Calculations on an atomically thin sheet of 12H-CdI2 (P-3m1, #164) (3-layer stack) with HSE06+D3 yield a theoretical Eg of 3.34 eV. Measurements on bulk CdI2 (phase not stated) find a band gap of 3.1 eV (bulk).
With BLYP+D3, we obtain for the (010) surface of La2LiO3H (Immm, #71) (9.3 Å thick film) (remark: doubtful: it includes the strain energy of another functional's geometry) an E_surf of 1.60 J/m².
Calculations on Na substituting for Ca (site 3 of 3) in Ca5ZnO6 (C2/m) (1 in 20) with r2SCAN+D4 yield a net spin magnetic moment per cell of 1 μ_B and a maximum local spin moment of 0.078 μ_B.
With HSE, we obtain for EuCaPBr (P2/m, #10) a total magnetic moment per atom of 1.75 μB/atom.
With DFT-LDA, we obtain for the (10-10) surface of Ga3ZnY3Ge2 (P-62m, #189) (18.3 Å thick film) a work function of 3.28 eV.
Calculations on the (111) surface of Cs2PoI6 (Fm-3m, #225) (13.5 Å thick film) with HSEsol yield a theoretical direct band gap of 2.564 eV.
Calculations on iodine replacing tellurium (site 1 of 2) in Sc4SbTe3 (C2/m, #12) (site fraction 1/18) with r²SCAN yield a ΔE_sub of 1.12 eV.
With HSE12s, we obtain for the (100) surface of ZnRh2Mg2 (P4/mbm, #127) (12.9 Å thick film) (remark: doubtful: it includes the strain energy of another functional's geometry) an E_surf of 1.66 J/m².
With r2SCAN+rVV10, we obtain for the (110) surface of GaCoRuGe (F-43m, #216) (4.2 Å thick film) (remark: doubtful) a total magnetic moment per atom of 0.36 μB/atom.
Calculations on Ag substituting for Hg in Rb2NaHgF6 (Fm-3m) (1 in 4) with r²SCAN yield a unit-cell parameter a of 8.753 Å, an avg. dopant–NN distance (6 neighbors) of 2.019 Å and a lattice volume change on a per-atom basis of -0.754 %.
With r²SCAN, we obtain for the (110) surface of CaSr2BN3 (P4/mmm, #123) (7.8 Å thick film) an ionization potential (IP) of 2.79 eV.
Calculations on the (001) surface of IrNa2O4 (C2/m, #12) (15.7 Å thick film) with vdW-DF-cx yield a total magnetic moment per atom of 0.14 μB/atom.
With WC, we obtain for vanadium replacing molybdenum (site 2 of 2) in β-MoMgO4 (C2/m, #12) (site fraction 1/4) (remark: doubtful: it includes the strain energy of another functional's geometry) a ΔE_sub of 0.67 eV.
Calculations on zinc replacing iron (site 2 of 3) in RhFe5Hf6 (C2/m, #12) (site fraction 1/10) with GGA-PBEsol yield a mean density of states in a window of roughly ±0.4 eV centred on EF of 0.642 states/eV per atom, an electron spin polarization in an energy window around EF of 24.83 %, a net spin magnetic moment per cell of 1.939 μ_B and a maximum local spin moment of 0.433 μ_B.
Calculations on Nb2BaO6 (C2/m, #12) with DFT-LDA (remark: doubtful) yield a directionally averaged hole effective mass (harmonic mean) of 1.325 m_0.
With r²SCAN, we obtain for ZrW2MoS6Te2 (Imm2, #44) (remark: doubtful: it includes the strain energy of another functional's geometry) an E_form of -0.83 eV per atom.
Calculations on ZnMnHg4Mg2Te8 (I-42m, #121) with GGA-PBEsol yield a maximum local spin moment of 4.242 μ_B and a ΔE_mix vs. P-4m2 MgHg2ZnTe4 and P-4m2 MgHg2MnTe4 of -3.295 meV atom⁻¹.
With MACE-MPA-0 (machine-learned potential), we obtain for V2CoSe4 (C2/m, #12) a volume of 17.4 Å^3/atom.
With SevenNet-l3i5 (machine-learned potential), we obtain for Cs2AgCuBr3Cl3 (Fmm2) a G_Hill of 6.52 GPa, a VRH-averaged elastic modulus E of 16.92 GPa, a max. Γ phonon freq. (computed cell) of 305.6 cm⁻¹, a ΔE_mix vs. I4/mmm Cs2AgCuBr6 and I4/mmm Cs2AgCuCl6 of -0.866 meV atom⁻¹, a Poisson's ratio from the Hill-averaged bulk and shear moduli of 0.297 and a longitudinal wave speed cL in a polycrystal of 2.353 km s⁻¹.
Calculations on the (101) surface of Ir2Ti2Mg (P4/mbm, #127) (10.9 Å thick film) with r²SCAN yield an E_surf of 2.09 J/m².
Calculations on a neutral selenium-site vacancy (site 3 of 4) in SnCrRbSe4 (Pm, #6) (28-site supercell) with r2SCAN+rVV10 yield a net spin magnetic moment per cell of 12 μ_B and a maximum local spin moment of 3.097 μ_B.
With mBEEF, we obtain for wurtzite HgSe (P63mc) a theoretical Eg of 0.00 eV. When HgSe (F-43m) is measured, the band gap is 0.0 eV (zero-gap material).
Calculations on a neutral Ca vacancy (site 2 of 2) in CaPtAs (P-6m2) (36-atom cell, from the pure elements) with r²SCAN (remark: doubtful) yield a formation enthalpy of 4.20 eV.
Calculations on Ni4Pd3Fe4Mn3 (P4mm, #99) with PET-OMat-S (machine-learned potential) yield a C44 of 100.5 GPa and a Poisson's ratio from the Hill-averaged bulk and shear moduli of 0.306.
With GGA-PBEsol, we obtain for Rh substituting for Co (site 2 of 4) in TaNb2MoCo8 (P3m1) (1 in 24) a ΔE_sub of 0.00 eV.
Calculations on cobalt replacing tantalum in ferroelectric TaLiO3 (R3c, #161) (site fraction 1/8) with HSE (remark: doubtful) yield a theoretical largest eigenvalue gap in the neighborhood of the Fermi level of 1.206 eV. As measured, undoped TaLiO3 (R3c) has a band gap of 4.8 eV.
Calculations on copper replacing tin in Sn2Sr3O7 (Cmcm, #63) (site fraction 1/4) with SevenNet-0 (machine-learned potential) (remark: doubtful: the cell's symmetry or starting geometry may have kept it from a lower structure) yield a ΔE_sub of 5.10 eV.
With TASK, we obtain for the (10-10) surface of SnCdRb2Cl6 (R-3, #148) (4.4 Å thick film) an electron affinity (EA) of 1.21 eV.
With r²SCAN, we obtain for a neutral Ta vacancy in TaNiSi (P-62m) (27-atom cell) an average outward relaxation of the first-neighbor shell around the defect of -0.038 Å and a maximum atomic displacement in the host lattice of 0.329 Å.
Calculations on the (110) surface of ZnIr2Zr (Fm-3m, #225) (8.9 Å thick film) with r2SCAN-L yield a mean density of states in a window of roughly ±0.2 eV centred on EF of 0.450 states/eV per atom.
Calculations on barium replacing strontium in Sr2H3NO6 (P-62m, #189) (site fraction 1/4) with GGA-PBEsol yield a ΔE_sub of 0.23 eV.
Calculations on the (100) surface of Na2InGaSe4 (I-4) (10.1 Å film) with HSE yield an E_surf of 0.42 J/m².